First-principles data

HfTi$_2$NbN$_4$ in Pmm2, orthorhombic
functional: PBEsol
elastic Debye temperature: 665.5 K

Ir4Bi4TeSe3 in R3
functional: PBEsol
elastic Debye temperature: 283.0 K

NiGe$_2$ in Pnnm, orthorhombic
functional: PBEsol
elastic Debye temperature: 379.1 K

PtSnS in Pca2$_1$, orthorhombic
functional: PET-MAD-S 1.6 (machine-learned potential)
elastic Debye temperature: 322.3 K

MnPtBr$_6$ in R$\bar{3}$, rhombohedral
functional: PBEsol
elastic Debye temperature: 195.9 K

HfThI8 in I-4m2
functional: PBEsol
elastic Debye temperature: 164.6 K

WPt$_2$Cu in P4/mmm, tetragonal
functional: HISS+SOC
elastic Debye temperature: 352.5 K

Y2ScAlO6 in R-3
functional: PBEsol
elastic Debye temperature: 583.1 K